| crystal | system | theory | remark | result |
|---|---|---|---|---|
| homogeneous gas-phase silylation step MoBr4 + Si2H6 → Mo(SiH3)Br3 + SiH3Br | - | PBE0-D3(BJ)//ωB97X-D3(BJ) | not checked against measurements | ΔrH(298 K) 10.1 kJ mol⁻¹ |
| hydroxylated anatase TiO2(001), with 4.7 terminal OH per nm² | N atom (in C4H12N2Ti; bonded to 2 C and Ti) of the adsorbed product of the step O-H* + O-Ti(NMe2)3* → (O)2Ti(NMe2)2* + HNMe2 (earlier: Ti(NMe2)4 binds at O-H and loses NMe2 as HNMe2), coverage 0.78 per nm² | HSE06 ΔSCF on r2SCAN+rVV10 geometries | not checked against measurements; the real surface's full reconstruction is left out; the product may have lower forms | shift in nitrogen 1s binding energy from that of nitrogen bonded to 2 C and Ti in gaseous tetrakis(dimethylamino)titanium 0.37 eV |
| Cu at the symmetric Σ17 [001] tilt grain boundary with (530) boundary plane in bcc Mo | solute swapped for a Mo atom 3.0 Å from the plane of the boundary, one per 0.87 nm² of boundary area | r2SCAN | this method missed its lab check | solute segregation energy, referenced to a substitutional site in bulk Mo (negative values favour segregation) -0.30 eV |
| ring ligand detachment from adsorbed Ir(cyclo[CCHCHCHCH]) to form Ir* and cyclo[CCHCHCHCH]* on the mixed Al–Ir termination of IrAl(110) | - | RPBE//rev-vdW-DF2 | this method puts whole depositions too far uphill | reaction energy relative to isolated adsorbed species, without coadsorbate interactions 1.30 eV |
| α-cristobalite SiO2(101) with 2.4 OSiMe3 and 2.4 OH per nm² | C atom (bonded to 3 H and C; one of 2 alike) of intact adsorbed AlMe2(OiPr), coverage 0.61 per nm² | r2SCAN ΔSCF on r2SCAN+rVV10 geometries | its lab check passed, but had no case like this; one of several forms of this termination | C 1s binding energy (referenced to the vacuum level of the adsorbate-free surface, calibrated to one measured line) 288.96 eV |
| OH-terminated amorphous HfO2 (6.7 OH nm⁻²) | reaction O-[C3H9Si]* + Hf(NMe2)4 → O-Hf(NMe2)3* + [C3H9Si]NMe2 (Hf(NMe2)4 = tetrakis(dimethylamido)hafnium) at a full inhibitor layer of (diethylamino)trimethylsilane (bound by SiMe3(NEt2) + H* → SiC3H9* + C4H11N; 2.5 per nm²), 1.19 nm² surface unit cell, gas-phase pressure of 10 Pa | transition-state theory on rev-vdW-DF2//r2SCAN+rVV10 | not checked against measurements; an unconfirmed saddle; one patch of a glass that a learned potential made; other bonds change too; with estimated vibrations | log10 of the net turnover frequency in s⁻¹ at 150 °C, neglecting competing reactions -22.3; log10 of the net turnover frequency in s⁻¹ at 250 °C, neglecting competing reactions -19.5; log10 of the net turnover frequency in s⁻¹ at 350 °C, neglecting competing reactions -17.6 |
| monoclinic ZrO2(-111), hydroxylated (4.5 bridging OH per nm²) | reaction Ru(tmm)(CO)3 → Ru(tmm)(CO)2* + CO (Ru(tmm)(CO)3 = tricarbonyl(trimethylenemethane)ruthenium), 1.33 nm² of surface per supercell | HSE06-D3(BJ)//r2SCAN+rVV10 | not checked against measurements | reaction energy to the adsorbed products, relative to the separated reactants 0.25 eV; ΔE, separated reactants → separated products 0.31 eV; byproduct desorption energy, E_des 0.06 eV |
| an isolated pair of neutral Zr atoms | lowest electronic state found, head-on collision, by centre-of-mass energy | scalar-relativistic MP2 | not checked against measurements | distance of closest approach at 30 eV 1.390 Å; distance of closest approach at 100 eV 1.145 Å; distance of closest approach at 300 eV 0.907 Å; distance of closest approach at 1000 eV 0.652 Å |